Calculated properties

Within r2SCAN+rVV10, LiGe2As3 (#36) is found to have a formation energy per atom of -0.2 eV atom⁻¹.

intermetallic SrPd2Cd2 (#62) was studied in r²SCAN, where its formation energy per atom equals -0.5 eV atom⁻¹.

lead erbium mercury sulfide (Pb4Er4HgS11) (#12) was studied in GGA-PBEsol, where its formation energy per atom equals -1.3 eV atom⁻¹.

Within optB86b-vdW, KNb(BO3)2 (R-3) is found to have a formation energy per atom of -2.6 eV atom⁻¹.

Within GGA-PBEsol, MgZnGa (Imm2) is found to have a formation energy per atom of 0.0 eV atom⁻¹.

Within r²SCAN, GaSi2P (R3m) is found to have a formation energy per atom of -0.2 eV atom⁻¹.

Within r²SCAN, potassium lanthanum hafnium oxide (KLaHf2O6) (#8) is found to have a formation energy per atom of -3.5 eV atom⁻¹.

Within GGA-PBE, intermetallic TaRhPt2 (#59) is found to have a formation energy per atom of -0.7 eV atom⁻¹.

GeBr2 (Pmn21) was studied in optB86b-vdW, where its formation energy per atom equals -0.6 eV atom⁻¹.

Na2SnF6 (sodium hexafluorostannate(IV)) (#87) was studied in r2SCAN+rVV10, where its formation energy per atom equals -2.9 eV atom⁻¹.

Within r²SCAN, zirconium tin oxide (Zr2SnO5) (#14) is found to have a formation energy per atom of -3.1 eV atom⁻¹.

Within r2SCAN+rVV10, LaSiI (#166) is found to have a formation energy per atom of -1.3 eV atom⁻¹.